Computed values

When polar orthorhombic (Pca21) HfO2 with Tm on 12.5% of the cation sites and compensating vacancies on 3.12% of the O sites (stress-free, one quasi-random Hf28Tm4O62 cell, uniform polarization reversal with the polar and spacer layers swapping roles) is calculated with DFT (LDA) (remark: not checked against measurements), the polarization switching barrier is 46.9 meV per formula unit, the energy offset of the reversed-polarization state from the starting state, without dopant migration is 41.9 meV per formula unit and the half of the polarisation reversal 2P_s along the c-axis is 44.1 μC cm⁻².
When polar orthorhombic (Pca21) ZrO2 with Y on 3.12% of the cation sites and Cl on 1.56% of the anion sites (stress-free, one quasi-random Zr31YO63Cl cell, uniform polarization reversal with oxygen crossing the cation planes, through Pbcm) is calculated with DFT-r2SCAN (remark: not checked against measurements), the polarization switching barrier is 134.8 meV per formula unit, the energy offset of the reversed-polarization state from the starting state, without dopant migration is 5.5 meV per formula unit and the half of the polarisation reversal 2P_s along the c-axis is 65.8 μC cm⁻².
When polar orthorhombic ZrO2 (space group Pca2_1) with 3.12% of the cations replaced by Ba and 3.12% by W (stress-free, one quasi-random Zr30BaWO64 cell, uniform polarization reversal with oxygen crossing the cation planes, through Pbcm) is calculated with DFT-r2SCAN (remark: not checked against measurements), the polarization switching barrier is 132.0 meV per formula unit, the energy offset of the reversed-polarization state from the starting state, without dopant migration is -0.9 meV per formula unit and the half of the polarisation reversal 2P_s along the c-axis is 71.9 μC cm⁻².
When wurtzite-structure AlN containing 8.33 at.% calcium and 8.33 at.% titanium relative to total cations ((0001) film at -3% biaxial strain, one quasi-random Al40Ca4Ti4N48 cell, lowest unconstrained path found for polarization reversal in 48 formula units) is calculated with HSE06 on r²SCAN+rVV10 geometries (remark: not checked against measurements), the polarization switching barrier is 84.4 meV per formula unit.
When HfO2 (polar orthorhombic Pca2₁) doped with Y on 6.25% of the cation sublattice and charge-balanced by vacancies on 1.56% of O sites ((111) film at +1% biaxial strain, one quasi-random Hf30Y2O63 cell, uniform polarization reversal with the polar and spacer layers swapping roles) is calculated with HSE06 on r²SCAN+rVV10 geometries (remark: not checked against measurements; may be too low, as this method's own top may lie elsewhere; another path to the same state is lower), the polarization switching barrier is 59.9 meV per formula unit.
We ran DFT (LDA) on polar orthorhombic (Pca21) HfO2 with Y on 6.25% of the cation sites and Nb on 6.25% of the cation sites ((001) film at 0% biaxial strain, one quasi-random Hf28Y2Nb2O64 cell, uniform polarization reversal with oxygen crossing the cation planes, through Pbcm) (remark: not checked against measurements) and found that its polarization switching barrier is 157.4 meV per formula unit, its energy offset of the reversed-polarization state from the starting state, without dopant migration is 0.7 meV per formula unit and its half of the polarisation reversal 2P_s along the c-axis is 67.3 μC cm⁻².
We ran DFT-r2SCAN on HfO2 (polar orthorhombic Pca2₁) doped with Gd on 6.25% of the cation sublattice and charge-balanced by vacancies on 1.56% of O sites ((001) film at -3% biaxial strain, one quasi-random Hf30Gd2O63 cell, uniform polarization reversal with the polar and spacer layers swapping roles) (remark: not checked against measurements) and found that its polarization switching barrier is 74.6 meV per formula unit, its energy offset of the reversed-polarization state from the starting state, without dopant migration is 27.6 meV per formula unit and its half of the polarisation reversal 2P_s along the c-axis is 56.8 μC cm⁻².
When ZrO2 (polar orthorhombic Pca2₁) doped with La on 6.25% of the cation sublattice and charge-balanced by vacancies on 1.56% of O sites ((001) film at +2% biaxial strain, one quasi-random Zr30La2O63 cell, uniform polarization reversal through the tetragonal structure) is calculated with r²SCAN+rVV10 (remark: not checked against measurements), the polarization switching barrier is 36.4 meV per formula unit, the energy offset of the reversed-polarization state from the starting state, without dopant migration is 33.7 meV per formula unit and the half of the polarisation reversal 2P_s along the c-axis is 35.3 μC cm⁻².
We ran HSE06 on r²SCAN+rVV10 geometries on polar orthorhombic (Pca21) Hf0.5Zr0.5O2 with Ba on 3.12% of the cation sites and compensating vacancies on 1.56% of the O sites ((111) film at -1% biaxial strain, one quasi-random Zr16Hf15BaO63 cell, lowest unconstrained path found for polarization reversal in 32 formula units) (remark: not checked against measurements) and found that its polarization switching barrier is 37.7 meV per formula unit.
We ran HSE06 on r²SCAN+rVV10 geometries on wurtzite-structure GaN containing 8.33 at.% zinc and 8.33 at.% zirconium relative to total cations ((0001) film at 0% biaxial strain, one quasi-random Ga40Zn4Zr4N48 cell, lowest unconstrained path found for polarization reversal in 48 formula units) (remark: not checked against measurements) and found that its polarization switching barrier is 94.7 meV per formula unit.
We ran DFT-PBEsol on ZrO2 (polar orthorhombic Pca2₁) doped with Zn on 3.12% of the cation sublattice and charge-balanced by vacancies on 1.56% of O sites ((001) film at 0% biaxial strain, one quasi-random Zr31ZnO63 cell, uniform polarization reversal with oxygen crossing the cation planes, through Pbcm) (remark: not checked against measurements) and found that its polarization switching barrier is 129.1 meV per formula unit, its energy offset of the reversed-polarization state from the starting state, without dopant migration is 0.0 meV per formula unit and its half of the polarisation reversal 2P_s along the c-axis is 65.8 μC cm⁻².
When polar orthorhombic (Pca21) Hf0.75Zr0.25O2 with Si on 6.25% of the cation sites (stress-free, one quasi-random Hf23Zr7Si2O64 cell, uniform polarization reversal through the tetragonal structure) is calculated with HSE06 on r²SCAN+rVV10 geometries (remark: not checked against measurements; the path passes a structure below both polar states; the tetragonal structure is distorted), the polarization switching barrier is 14.2 meV per formula unit.
When polar orthorhombic ZrO2 (space group Pca2_1) with 3.12% of the cations replaced by Si and 3.12% by Ce (stress-free, one quasi-random Zr30SiCeO64 cell, lowest unconstrained path found for polarization reversal in 32 formula units) is calculated with DFT-PBEsol (remark: not checked against measurements; the path passes a structure below both polar states; its saddle is one of uniform reversal), the polarization switching barrier is 5.2 meV per formula unit.
We ran DFT (LDA) on vacancy-compensated, anion-doped Pca2₁ ZrO2 with C on 1.56% of anion sites and 1.56% of O sites empty (stress-free, Zr32CO62 cell, uniform polarization reversal with oxygen crossing the cation planes, through Pbcm) (remark: not checked against measurements) and found that its polarization switching barrier is 156.2 meV per formula unit, its energy offset of the reversed-polarization state from the starting state, without dopant migration is 0.1 meV per formula unit and its half of the polarisation reversal 2P_s along the c-axis is 74.2 μC cm⁻².
We ran DFT (LDA) on wurtzite-structure AlN containing 8.33 at.% calcium and 8.33 at.% tin relative to total cations (stress-free, one quasi-random Al40Ca4Sn4N48 cell, uniform polarization reversal through the layered hexagonal structure) (remark: not checked against measurements) and found that its polarization switching barrier is 201.5 meV per formula unit, its energy offset of the reversed-polarization state from the starting state, without dopant migration is 5.5 meV per formula unit and its half of the polarisation reversal 2P_s along the c-axis is 128.2 μC cm⁻².
When polar ZrO2 (Pca2_1, No. 29) with 12.5% overall cation-site Al occupancy built up by successively filling adjacent cation layers parallel to the bc plane and 3.12% of the O positions left empty to compensate (stress-free, Zr28Al4O62 cell, uniform polarization reversal with the polar and spacer layers swapping roles) is calculated with r²SCAN+rVV10 (remark: not checked against measurements; the polar phase is strongly distorted), the polarization switching barrier is 45.1 meV per formula unit, the energy offset of the reversed-polarization state from the starting state, without dopant migration is 41.2 meV per formula unit and the half of the polarisation reversal 2P_s along the c-axis is 35.3 μC cm⁻².